First-principles data

InNb3O9 (space group P2_1), holes; r²SCAN+SOC (remark: The holes are so heavy that they may hop rather than move in bands, which the calculation assumes); thermoelectric power (TEP) at 600 K with doping of 1e+18 per cubic centimetre 832 uV/K; thermoelectric power (TEP) at 600 K with doping of 1e+19 per cubic centimetre 634 uV/K; thermoelectric power (TEP) at 600 K with doping of 1e+20 per cubic centimetre 436 uV/K; thermoelectric power (TEP) at 600 K with doping of 1e+21 per cubic centimetre 239 uV/K
ScInTe3 (space group Cmc2_1), electrons; HSE06+SOC; thermoelectric power (TEP) at 600 K with doping of 1e+18 per cubic centimetre -610 uV/K; thermoelectric power (TEP) at 600 K with doping of 1e+19 per cubic centimetre -412 uV/K; thermoelectric power (TEP) at 600 K with doping of 1e+20 per cubic centimetre -216 uV/K; thermoelectric power (TEP) at 600 K with doping of 1e+21 per cubic centimetre -59 uV/K
RbSmSe2 (space group R-3m), holes; hybrid DFT (HSE06); thermoelectric power (TEP) at 600 K with doping of 1e+18 per cubic centimetre 629 uV/K; thermoelectric power (TEP) at 600 K with doping of 1e+19 per cubic centimetre 432 uV/K; thermoelectric power (TEP) at 600 K with doping of 1e+20 per cubic centimetre 239 uV/K; thermoelectric power (TEP) at 600 K with doping of 1e+21 per cubic centimetre 85 uV/K
Na2ZnGe (space group Cmcm), electrons; HSE06+SOC; thermoelectric power (TEP) at 600 K with doping of 1e+18 per cubic centimetre -37 uV/K; thermoelectric power (TEP) at 600 K with doping of 1e+19 per cubic centimetre -48 uV/K; thermoelectric power (TEP) at 600 K with doping of 1e+20 per cubic centimetre -114 uV/K; thermoelectric power (TEP) at 600 K with doping of 1e+21 per cubic centimetre -62 uV/K
PbFCl-type NdSF, holes; r²SCAN+SOC; thermoelectric power (TEP) at 600 K with doping of 1e+18 per cubic centimetre 646 uV/K; thermoelectric power (TEP) at 600 K with doping of 1e+19 per cubic centimetre 450 uV/K; thermoelectric power (TEP) at 600 K with doping of 1e+20 per cubic centimetre 263 uV/K; thermoelectric power (TEP) at 600 K with doping of 1e+21 per cubic centimetre 126 uV/K
NaZn(CO3)(OH) (space group Pc), electrons; r²SCAN+SOC; thermoelectric power (TEP) at 600 K with doping of 1e+18 per cubic centimetre -500 uV/K; thermoelectric power (TEP) at 600 K with doping of 1e+19 per cubic centimetre -305 uV/K; thermoelectric power (TEP) at 600 K with doping of 1e+20 per cubic centimetre -129 uV/K
Y(SeO4)F (space group C2/m), holes; r²SCAN+SOC (remark: The holes are so heavy that they may hop rather than move in bands, which the calculation assumes); thermoelectric power (TEP) at 600 K with doping of 1e+18 per cubic centimetre 829 uV/K; thermoelectric power (TEP) at 600 K with doping of 1e+19 per cubic centimetre 631 uV/K; thermoelectric power (TEP) at 600 K with doping of 1e+20 per cubic centimetre 432 uV/K; thermoelectric power (TEP) at 600 K with doping of 1e+21 per cubic centimetre 232 uV/K
ZnAuF5 (space group P-1), electrons; r²SCAN+SOC; thermoelectric power (TEP) at 600 K with doping of 1e+18 per cubic centimetre -779 uV/K; thermoelectric power (TEP) at 600 K with doping of 1e+19 per cubic centimetre -580 uV/K; thermoelectric power (TEP) at 600 K with doping of 1e+20 per cubic centimetre -383 uV/K; thermoelectric power (TEP) at 600 K with doping of 1e+21 per cubic centimetre -191 uV/K
SrAg2F8 (space group I422), holes; HSE06+SOC; thermoelectric power (TEP) at 600 K with doping of 1e+18 per cubic centimetre 778 uV/K; thermoelectric power (TEP) at 600 K with doping of 1e+19 per cubic centimetre 580 uV/K; thermoelectric power (TEP) at 600 K with doping of 1e+20 per cubic centimetre 383 uV/K; thermoelectric power (TEP) at 600 K with doping of 1e+21 per cubic centimetre 199 uV/K
TlBe2F5 (space group C2/c), holes; r²SCAN+SOC; thermoelectric power (TEP) at 600 K with doping of 1e+18 per cubic centimetre 830 uV/K; thermoelectric power (TEP) at 600 K with doping of 1e+19 per cubic centimetre 631 uV/K; thermoelectric power (TEP) at 600 K with doping of 1e+20 per cubic centimetre 433 uV/K; thermoelectric power (TEP) at 600 K with doping of 1e+21 per cubic centimetre 232 uV/K
ordered Ba0.5Ca0.5Te2 (space group P4/nbm), holes; HSE06+SOC; thermoelectric power (TEP) at 600 K with doping of 1e+18 per cubic centimetre 490 uV/K; thermoelectric power (TEP) at 600 K with doping of 1e+19 per cubic centimetre 297 uV/K; thermoelectric power (TEP) at 600 K with doping of 1e+20 per cubic centimetre 125 uV/K
Hg(OH)F (space group P2_12_12_1), holes; r²SCAN+SOC; thermoelectric power (TEP) at 600 K with doping of 1e+18 per cubic centimetre 753 uV/K; thermoelectric power (TEP) at 600 K with doping of 1e+19 per cubic centimetre 555 uV/K; thermoelectric power (TEP) at 600 K with doping of 1e+20 per cubic centimetre 358 uV/K; thermoelectric power (TEP) at 600 K with doping of 1e+21 per cubic centimetre 174 uV/K
YAgSeS (space group P21), holes; r²SCAN+SOC; thermoelectric power (TEP) at 600 K with doping of 1e+18 per cubic centimetre 519 uV/K; thermoelectric power (TEP) at 600 K with doping of 1e+19 per cubic centimetre 323 uV/K; thermoelectric power (TEP) at 600 K with doping of 1e+20 per cubic centimetre 147 uV/K; thermoelectric power (TEP) at 600 K with doping of 1e+21 per cubic centimetre 75 uV/K
LiAgV2O4F4 (space group P2/c), electrons; HSE06+SOC (remark: The electrons are so heavy that they may hop rather than move in bands, which the calculation assumes); thermoelectric power (TEP) at 600 K with doping of 1e+18 per cubic centimetre -855 uV/K; thermoelectric power (TEP) at 600 K with doping of 1e+19 per cubic centimetre -656 uV/K; thermoelectric power (TEP) at 600 K with doping of 1e+20 per cubic centimetre -458 uV/K; thermoelectric power (TEP) at 600 K with doping of 1e+21 per cubic centimetre -256 uV/K
MgSc2HfS6 (space group R3), electrons; HSE06+SOC; thermoelectric power (TEP) at 600 K with doping of 1e+18 per cubic centimetre -736 uV/K; thermoelectric power (TEP) at 600 K with doping of 1e+19 per cubic centimetre -538 uV/K; thermoelectric power (TEP) at 600 K with doping of 1e+20 per cubic centimetre -342 uV/K; thermoelectric power (TEP) at 600 K with doping of 1e+21 per cubic centimetre -162 uV/K
TeO2 (space group Ima2), electrons; HSE06+SOC; thermoelectric power (TEP) at 600 K with doping of 1e+18 per cubic centimetre -650 uV/K; thermoelectric power (TEP) at 600 K with doping of 1e+19 per cubic centimetre -452 uV/K; thermoelectric power (TEP) at 600 K with doping of 1e+20 per cubic centimetre -256 uV/K; thermoelectric power (TEP) at 600 K with doping of 1e+21 per cubic centimetre -93 uV/K
Ba2SrSeO6 (space group Fm-3m), holes; r²SCAN+SOC; thermoelectric power (TEP) at 600 K with doping of 1e+18 per cubic centimetre 838 uV/K; thermoelectric power (TEP) at 600 K with doping of 1e+19 per cubic centimetre 640 uV/K; thermoelectric power (TEP) at 600 K with doping of 1e+20 per cubic centimetre 442 uV/K; thermoelectric power (TEP) at 600 K with doping of 1e+21 per cubic centimetre 244 uV/K
Cu2CdSiTe2S2 (space group C2), electrons; r²SCAN+SOC; thermoelectric power (TEP) at 600 K with doping of 1e+18 per cubic centimetre -364 uV/K; thermoelectric power (TEP) at 600 K with doping of 1e+19 per cubic centimetre -189 uV/K; thermoelectric power (TEP) at 600 K with doping of 1e+20 per cubic centimetre -110 uV/K
monoclinic Ga2S3 (space group Cc), holes; r²SCAN+SOC; thermoelectric power (TEP) at 600 K with doping of 1e+18 per cubic centimetre 705 uV/K; thermoelectric power (TEP) at 600 K with doping of 1e+19 per cubic centimetre 507 uV/K; thermoelectric power (TEP) at 600 K with doping of 1e+20 per cubic centimetre 311 uV/K; thermoelectric power (TEP) at 600 K with doping of 1e+21 per cubic centimetre 130 uV/K
B-Nb2O5 (space group C2/c), holes; r²SCAN+SOC; thermoelectric power (TEP) at 600 K with doping of 1e+18 per cubic centimetre 754 uV/K; thermoelectric power (TEP) at 600 K with doping of 1e+19 per cubic centimetre 555 uV/K; thermoelectric power (TEP) at 600 K with doping of 1e+20 per cubic centimetre 358 uV/K; thermoelectric power (TEP) at 600 K with doping of 1e+21 per cubic centimetre 168 uV/K
Sm3TlC (space group Pm-3m), holes; r²SCAN+SOC (remark: The undoped crystal's own electrons and holes change the coefficient by 10 μV/K or more up to 10²⁰ per cm³ at 300 K, up to 10²¹ at 600 K and up to 10²¹ at 900 K, and the second set's often at heavier doping and lower temperature too. Those values hang on the overlap, and on giving electrons and holes the same relaxation time. r2SCAN can close a real gap. In the DFT code and without spin-orbit coupling, HSE06 gives these bands no gap); thermoelectric power (TEP) at 600 K with doping of 1e+18 per cubic centimetre 15 uV/K; thermoelectric power (TEP) at 600 K with doping of 1e+19 per cubic centimetre 16 uV/K; thermoelectric power (TEP) at 600 K with doping of 1e+20 per cubic centimetre 26 uV/K; thermoelectric power (TEP) at 600 K with doping of 1e+21 per cubic centimetre 76 uV/K
TaO2 (space group I4_1/a), electrons; HSE06+SOC; thermoelectric power (TEP) at 600 K with doping of 1e+18 per cubic centimetre -615 uV/K; thermoelectric power (TEP) at 600 K with doping of 1e+19 per cubic centimetre -418 uV/K; thermoelectric power (TEP) at 600 K with doping of 1e+20 per cubic centimetre -234 uV/K; thermoelectric power (TEP) at 600 K with doping of 1e+21 per cubic centimetre -95 uV/K
BaLaCuSe3 (space group Cmcm), holes; HSE06+SOC; thermoelectric power (TEP) at 600 K with doping of 1e+18 per cubic centimetre 619 uV/K; thermoelectric power (TEP) at 600 K with doping of 1e+19 per cubic centimetre 421 uV/K; thermoelectric power (TEP) at 600 K with doping of 1e+20 per cubic centimetre 230 uV/K; thermoelectric power (TEP) at 600 K with doping of 1e+21 per cubic centimetre 80 uV/K
MgHgZn2S4 (space group I-42m), holes; r²SCAN+SOC; thermoelectric power (TEP) at 600 K with doping of 1e+18 per cubic centimetre 706 uV/K; thermoelectric power (TEP) at 600 K with doping of 1e+19 per cubic centimetre 509 uV/K; thermoelectric power (TEP) at 600 K with doping of 1e+20 per cubic centimetre 315 uV/K; thermoelectric power (TEP) at 600 K with doping of 1e+21 per cubic centimetre 145 uV/K
RbPt2S3 (space group R-3m), holes; r²SCAN+SOC (remark: The undoped crystal's own electrons and holes change the coefficient by 10 μV/K or more up to 10¹⁸ per cm³ at 900 K, and the second set's often at heavier doping and lower temperature too. Those values hang on the gap, and on giving electrons and holes the same relaxation time. r2SCAN usually makes a gap too narrow. HSE06 gives these bands a gap of 2.07 eV); thermoelectric power (TEP) at 600 K with doping of 1e+18 per cubic centimetre 760 uV/K; thermoelectric power (TEP) at 600 K with doping of 1e+19 per cubic centimetre 562 uV/K; thermoelectric power (TEP) at 600 K with doping of 1e+20 per cubic centimetre 364 uV/K; thermoelectric power (TEP) at 600 K with doping of 1e+21 per cubic centimetre 168 uV/K
K2AuBi (space group Cmcm), holes; HSE06+SOC; thermoelectric power (TEP) at 600 K with doping of 1e+18 per cubic centimetre 694 uV/K; thermoelectric power (TEP) at 600 K with doping of 1e+19 per cubic centimetre 496 uV/K; thermoelectric power (TEP) at 600 K with doping of 1e+20 per cubic centimetre 299 uV/K; thermoelectric power (TEP) at 600 K with doping of 1e+21 per cubic centimetre 123 uV/K
Pr2O2Se (space group P-3m1), holes; r²SCAN+SOC; thermoelectric power (TEP) at 600 K with doping of 1e+18 per cubic centimetre 595 uV/K; thermoelectric power (TEP) at 600 K with doping of 1e+19 per cubic centimetre 398 uV/K; thermoelectric power (TEP) at 600 K with doping of 1e+20 per cubic centimetre 211 uV/K; thermoelectric power (TEP) at 600 K with doping of 1e+21 per cubic centimetre 80 uV/K
ordered BaSe0.75S0.25 (space group R-3m), holes; HSE06+SOC; thermoelectric power (TEP) at 600 K with doping of 1e+18 per cubic centimetre 645 uV/K; thermoelectric power (TEP) at 600 K with doping of 1e+19 per cubic centimetre 448 uV/K; thermoelectric power (TEP) at 600 K with doping of 1e+20 per cubic centimetre 259 uV/K; thermoelectric power (TEP) at 600 K with doping of 1e+21 per cubic centimetre 117 uV/K
Hg3S2F2 (space group I2_13), electrons; r²SCAN+SOC; thermoelectric power (TEP) at 600 K with doping of 1e+18 per cubic centimetre -451 uV/K; thermoelectric power (TEP) at 600 K with doping of 1e+19 per cubic centimetre -258 uV/K; thermoelectric power (TEP) at 600 K with doping of 1e+20 per cubic centimetre -96 uV/K
BiCuW2O8 (space group P-1), holes; HSE06+SOC; thermoelectric power (TEP) at 600 K with doping of 1e+18 per cubic centimetre 755 uV/K; thermoelectric power (TEP) at 600 K with doping of 1e+19 per cubic centimetre 556 uV/K; thermoelectric power (TEP) at 600 K with doping of 1e+20 per cubic centimetre 358 uV/K; thermoelectric power (TEP) at 600 K with doping of 1e+21 per cubic centimetre 160 uV/K
CuAuS4 (space group P2/c), electrons; HSE06+SOC; thermoelectric power (TEP) at 600 K with doping of 1e+18 per cubic centimetre -648 uV/K; thermoelectric power (TEP) at 600 K with doping of 1e+19 per cubic centimetre -461 uV/K; thermoelectric power (TEP) at 600 K with doping of 1e+20 per cubic centimetre -274 uV/K; thermoelectric power (TEP) at 600 K with doping of 1e+21 per cubic centimetre -104 uV/K
Ca4GeN4 (space group P2_1/c), electrons; HSE06+SOC; thermoelectric power (TEP) at 600 K with doping of 1e+18 per cubic centimetre -460 uV/K; thermoelectric power (TEP) at 600 K with doping of 1e+19 per cubic centimetre -267 uV/K; thermoelectric power (TEP) at 600 K with doping of 1e+20 per cubic centimetre -104 uV/K